Calculated properties

Task: estimate the WC result for orthorhombic Nb<sub>2</sub>AsP(010) surface [#44] (8.5-Å-thick slab).
Answer: calculated band gap 0.00 eV

Q: What does LDA give for a freestanding sheet of trigonal cuprous iodide [#156] (3L)?
A: The calculated band gap is 1.59 eV.
Measurements on bulk CuI (γ, cubic, F-43m) find a band gap of 3.12 eV (direct, at low temperature).

Q: What does B3LYP give for tetragonal KCsF<sub>2</sub> [#123]?
A: The calculated band gap is 7.15 eV.

Q: What does HSE06 give for cubic PbSnMg<sub>4</sub>O<sub>8</sub> [#216]?
A: The calculated band gap is 2.41 eV.